DFT results

## CoCu3 [Cmmm], +3% biaxial strain in the (001) plane
MS2 results
remark: doubtful: the average over energy may be far from the value at the Fermi level itself, and can even change the other way
DOS within ~0.2 eV of EF: 0.374 states/eV per atom
DOS spin polarization near EF: -15.21 %

## NbTi4N5 [I4/m], (001) plane strained biaxially by +3%
GGA-PBE results
DOS within ~0.2 eV of EF: 0.431 states/eV per atom
elastic strain energy: 30.89 meV per atom
average in-plane stress (tensile positive): 15.48 GPa

## CuZr2 [I4/mmm]
r2SCAN meta-GGA results
DOS within ~0.2 eV of EF: 0.550 states/eV per atom
⟨vF⟩: 4.160 10⁵ m/s

## RhRu [C2], (010) plane strained biaxially by -1%
GGA-PBE results
DOS within ~0.2 eV of EF: 0.941 states/eV per atom

## CoFeB2 [P2_1/m], [010] axis strained uniaxially by -1.5%
GGA-PBE results
DOS within ~0.2 eV of EF: 0.649 states/eV per atom
DOS spin polarization near EF: -64.91 %
largest local spin magnetic moment μ_spin: 1.121 μB
elastic strain energy: 1.598 meV per atom
uniaxial stress σ (positive in tension): -4.396 GPa

## tetragonal LaC2
WC results
DOS within ~0.2 eV of EF: 0.326 states/eV per atom
⟨vF⟩: 7.584 10⁵ m/s

## V2HfN3 [I4/mmm]
GGA-PBEsol results
DOS within ~0.2 eV of EF: 0.597 states/eV per atom

## AuPb2 [I4/mcm]
r2SCAN meta-GGA results
DOS within ~0.2 eV of EF: 0.374 states/eV per atom